DFT results

a mean-field microkinetic model on r²SCAN+rVV10//rev-vdW-DF2 (worse than guessing on published processes) gives thermal ALD of IrAl on Al/Ir-terminated IrAl(110) from IrCp(CO)2, then Al(N(CH3)2)3, then H2 (doses: 10 Pa for 2 s then 100 Pa for 10 s then 100 Pa for 10 s, with 5 s purges) (remark: this model missed its lab check; the model has no sink for the precursor's carbon, so any that stays limits growth; self-limited growth, off the film's composition, with solid C favoured) a net per-cycle Al growth at 200 °C of 0.67 atoms/nm² and a net per-cycle Ir growth at 200 °C of 1.8 atoms/nm².
r²SCAN+rVV10 gives SiH4 adsorbed on Ge(100)-(2×1), with one H on each dimer atom (1.28 nm² cell) (remark: not checked against measurements) an energy change on adsorption of the intact molecule (negative if bound) of -0.21 eV.
r²SCAN predicts that an O atom (bonded to 2 In and 1 Zn; 3.21 Å from the defect) at an O vacancy (charge +2; the missing O was bonded to 2 In and 2 Zn; nearest metals Zn at 2.2 Å, In at 2.4 Å, In at 2.5 Å, Zn at 2.7 Å and Ga at 3.4 Å) in a-InGaZnO (In:Ga:Zn = 3:1:1) (remark: not checked against measurements; a learned potential made the glass; without the cell's charged background, about 0.2 eV higher per unit of positive charge; with the core hole its sign may differ) has an O 1s XPS binding energy shift (initial-state approximation) referenced to the mean of all O sites in the defect-free film of 0.33 eV and an O 1s BE shift (initial state only, same atom, defective minus pristine) of 0.29 eV.
rev-vdW-DF2 predicts that the reaction Mo(HCl)NCl2* → MoNCl2* + HCl* on Mo/N-terminated β-Mo2N(001) has a Mo–Cl distance in the transition state, breaking bond of 3.80 Å, a ν_imag of the transition state (magnitude, slab frozen) of 54 1/cm, a Bader charge on the adsorbate in the transition state (net) of -1.03 e and a ZPE difference between transition state and initial state of 0.00 eV.
r²SCAN gives an extra H atom in amorphous TiSi (mean over cells, most stable site half filled in equilibrium with ideal H2 gas) (remark: not checked against measurements; a learned potential made the glass) a log10 gas pressure (bar, 25 °C) of -8.5, a log10 gas pressure (bar, 100 °C) of -5.4 and a log10 gas pressure (bar, 400 °C) of 0.2.
PBE0-D3(BJ)//ωB97X-D3(BJ) predicts that the gas-phase reaction MoOCl4 + HOSiH2OSiH2OH → Mo(OSiH2OSiH2OH)(OH)Cl4 (second reactant: a molecular model of a pair of neighbouring silanols; surface modeled: silica) (remark: not checked against measurements) has an enthalpy change from reactants to products at 298 K of 3.1 kJ mol⁻¹.
ωB97X-D3(BJ) predicts that gaseous Ru(CO)4(PF3)⁺ (doublet, cation of: tetracarbonyl(trifluorophosphine)ruthenium) has a zero-point vibrational energy of 1.228 eV.
HSE06 on r²SCAN geometries predicts that an O atom (bonded to 2 Ga and 1 Zn; 3.41 Å from the defect) at an O vacancy (charge +2; the missing O was bonded to 1 In, 2 Ga and 1 Zn; nearest metals Ga at 1.9 Å, Ga at 2.2 Å, Zn at 2.3 Å, In at 2.7 Å and Ga at 3.0 Å) in a-InGaZnO (In:Ga:Zn = 2:3:1) (remark: such values missed their lab check; a learned potential made the glass) has a ¹⁷O quadrupolar coupling constant C_Q of 4.85 MHz.
HSE06-D3(BJ)//r²SCAN+rVV10 gives the ligand transfer F* + Hacac → acac* + HF, which hands acac to a top Al atom (originally bonded to 3 O and 3 F) on fluorinated α-Al2O3 (0001) surface with an F coverage of 15.3 nm⁻² (1.37 nm^2 surface supercell) (remark: not checked against measurements) an initial-state adsorption energy E_ads (negative values indicate binding) of -0.51 eV and a ΔE (separated reactants → separated products, most stable surface structure found) of 1.41 eV.
B2GP-PLYP-D3(BJ)//ωB97X-D3(BJ) gives the gas-phase dissociative electron attachment e⁻ + HfCpMe → HfCp + CH3⁻ (remark: not checked against measurements; spin-contaminated) a 0 K thermochemical threshold energy of 3.13 eV.
r²SCAN gives the Al-terminated θ-CuAl2(110) / 4 atomic planes of bcc W(110) / Al-terminated θ-CuAl2(110) junction (bottom-up layer order, 4:11:4 surface meshes in the common cell, largest strain 3%, in-plane misorientation of close-packed rows 14° between layers 1 and 2 and 14° between layers 2 and 3) (remark: this method missed its lab check; an idealized interface; a lower structure may exist) a work of adhesion of the interface between W and the upper CuAl2 of 3.54 J m⁻².
r²SCAN+rVV10 predicts that the reaction Ru(EtCp)2 → C14H17Ru* + H* (by C-H scission, on the surface's metal atoms; Ru(EtCp)2 = bis(ethylcyclopentadienyl)ruthenium) on (2×2)-O/Ru(0001) with 1/4 ML of O at hcp sites (simulation cell cross-section 1.01 nm²) has a q_B(reacting Ru, TS) from Bader charge analysis of 0.14 e, a q_B(reacting C, TS) from Bader charge analysis of -0.28 e and a q_B(reacting H, TS) from Bader charge analysis of -0.05 e.
RPBE + transition-state theory with r²SCAN vibrations predicts that Al on Ti's site paired with one Ti vacancy in Al2Ti (space group Cmmm) (with the a axis shorter than b) (remark: the same calculation in r2SCAN missed its lab check on diffusion in compounds; may not be converged with the cell's size; uses lower magnetic states in which it wasn't relaxed) has a log10 D_d ∥ b (defect diffusivity in cm²/s, T = 300 °C) of -21.8.
HSE06 (relaxed in HSE06) + transition-state theory with r²SCAN prefactors predicts that V_O defect in amorphous In-Ga oxide, In/Ga = 1/1 (sample #8, 180 atoms) (remark: a learned potential made the glass; not checked against measurements) has a log10 D (cm²/s) at 100 °C, E_F at the CBM, with trapping in charge state 0 of -23.3, a log10 D (cm²/s) at 200 °C, E_F at the CBM, with trapping in charge state 0 of -18.7, a log10 D (cm²/s) at 300 °C, E_F at the CBM, with trapping in charge state 0 of -15.7 and a log10 D (cm²/s) at 400 °C, E_F at the CBM, with trapping in charge state 0 of -13.7.
optB86b-vdW predicts that an AbA-CaC-AcA-stacked MoSe2/WSe2/WSe2 heterotrilayer (bottom layer first) (stacking written from the bottom layer up, anion sites capitalized, lattice mismatch fully accommodated by strain) (remark: not checked against measurements) has a VB edge position relative to E_vac on the upper side of -5.106 eV and a conduction band minimum relative to the top vacuum level of -3.985 eV.
ωB97M-V/SMD//B3LYP-D4 predicts that the aqueous cleavage of the Ge-Ge bond of Ge(OGeH3)3-GeH3 (a cluster model of germanium under its native oxide) by water (3 additional explicit water molecules, pure water, associative mechanism) (remark: this method missed its lab check) has a G(reactant complex) − G(separated reactants) at 25 °C of 13.1 kJ mol⁻¹, a ΔG(INT1, adduct) at 25 °C relative to separated reactants of 94.9 kJ mol⁻¹, a ΔG(TS2, Ge–Ge cleavage) vs. separated reactants at 25 °C of 155.4 kJ mol⁻¹, a G(INT2) − G(separated reactants) at 25 °C (bond broken, new group on the center) of 140.4 kJ mol⁻¹, a ΔG‡ of TS3 (step with 2 H transfers) with respect to the separated reactants at 25 °C of 148.7 kJ mol⁻¹ and a Gibbs free energy change from the separated reactants to the product complex at 25 °C of 9.1 kJ mol⁻¹.
r²SCAN+rVV10 gives 6.25 cat.% La + 6.25 cat.% Ga co-doped tetragonal ZrO2 (P42/nmc) with compensating O vacancies on 3.12% of O sites (zero pressure, one Zr28La2Ga2O62 SQS) a Q_Bader(La), mean of 2.16 e, a Q_Bader(Zr), mean of 2.69 e, a Q_Bader(Ga), mean of 1.95 e and a Q_Bader(O), mean of -1.35 e.
transition-state theory with Eckart tunneling on PW6B95-D3(BJ)//ωB97X-D3(BJ) predicts that the gas-phase protolysis Ru(EtCp)(dmpd) + HCl → Ru(EtCp)Cl + Hdmpd (Hdmpd: 2,4-dimethyl-1,3-pentadiene, dmpd: 2,4-dimethylpentadienyl) (remark: the same calculation in ωB97M-V missed its lab check on rates) has a log10 k at 100 °C (high-pressure limit, k in cm³ molecule⁻¹ s⁻¹) of -19.9, a log10 k at 200 °C (high-pressure limit, k in cm³ molecule⁻¹ s⁻¹) of -18.5, a log10 k at 300 °C (high-pressure limit, k in cm³ molecule⁻¹ s⁻¹) of -17.7 and a log10 k at 400 °C (high-pressure limit, k in cm³ molecule⁻¹ s⁻¹) of -17.0.
harmonic transition-state theory on rev-vdW-DF2 predicts that CHCHCHCHCHC* → CHCHCH* + CHCHC* on N/Ti-terminated TiN(100) (remark: this method missed its lab check on barriers; the saddle has no imaginary mode on a rigid slab) has a base-10 logarithm of the forward reaction rate constant in s⁻¹ at 200 °C of -6.4, a base-10 logarithm of the forward reaction rate constant in s⁻¹ at 300 °C of -3.1, a base-10 logarithm of the forward reaction rate constant in s⁻¹ at 400 °C of -0.8 and a common logarithm of the rate constant of the back reaction in s⁻¹ per site, at 300 °C and unit coverages of 7.6.
r²SCAN+rVV10 predicts that a freestanding Hf0.5Zr0.5O2 membrane with (111) faces and 2 cation layers, derived from the centrosymmetric Pbcn polymorph (indexed with a = 4.9 Å, b = 5.7 Å, c = 5.2 Å, alternating Hf/Zr layers, no adsorbates) (remark: this method missed its lab check; the film left that phase as it relaxed, and what it became depends on the search) has a percentage change from bulk in the separation of cation layers 1 and 2 (labelled from the surface inwards, mean of upper and lower faces) of -7.5 %.
r²SCAN predicts that orthorhombic YReB4 (space group Pbam) (relaxed using the r2SCAN functional, c the shortest axis and b the longest) has an areal ballistic conductance for transport normal to the (111) plane of 0.298 ×10¹⁵ S/m².
rev-vdW-DF2 gives the band of the antisymmetric N-C stretch of CH3 bonded to N (mixed with the rock of CH3 bonded to C; rock of CH3 bonded to N; one mode per cell) at the reacting site after the step O-H* + Mo(NtBu)2(NMe2)2 → O-Mo(NtBu)2(NMe2)* + HNMe2 on (101)-oriented alpha-cristobalite SiO2 with 4.9 Q3 Si-OH surface sites per nm² (supercell cross-section 1.6 nm²) (remark: not checked against measurements; the product may have lower forms) an IR intensity per cell with the field normal to the surface of 0.8 km/mol.
r²SCAN+rVV10 gives adsorbed H2O on clean Cu2O(111) (0.81 intact molecules per nm²) a net QTAIM charge of the adsorbate of 0.07 e and a vacuum level shift upon adsorption of -0.42 eV.
LAK on r²SCAN geometries gives an O atom (bonded to 1 In and 3 Zn at 2.00 to 2.14 Å) in a-InGaZnO (In:Ga:Zn = 2:1:3) (quenched, defect-free, sample ID 2) (remark: such values missed their lab check; a learned potential made the glass; the sign means little, as η is near 1) a ¹⁷O quadrupolar coupling constant C_Q of -1.80 MHz.